Compound & Symmetry & Case & Method & Remark & Specific surface energy [J/m2] \\
\hline
hexagonal ZrTa2(10-10) & P63/mmc, hexagonal & 9.6 Å film & EAM (force field) & - & 1.66 \\
rhombohedral Rb4BeP2(11-20) & R-3m, rhombohedral & 14.4 Å film & DFT-PBEsol & - & 0.30 \\
MgTi & P4/nmm & (101) surface, 16.4 Å film & SCAN+rVV10 & doubtful: it includes the strain energy of another functional's geometry & 1.56 \\
tetragonal Sc5CoAg4(101) & P4/mmm, tetragonal & 9.6 Å film & DFT (r2SCAN) & - & 1.50 \\
tetragonal Mg6RhAg(100) & I4/mmm, tetragonal & 4.6 Å film & DFT-PBEsol & - & 0.97 \\
Ni3AuSn6 & R-3m & (11-20) surface, 6.4 Å film & DFT-PBEsol & - & 0.92 \\
hexagonal Sr2Ag3In6(10-10) & P-62m, hexagonal & 21.9 Å film & DFT-PBEsol & - & 0.74 \\
trigonal In2AlAs3(10-10) & P-3m1, trigonal & 13.6 Å film & DFT (LDA) & doubtful: it includes the strain energy of another functional's geometry & 0.84 \\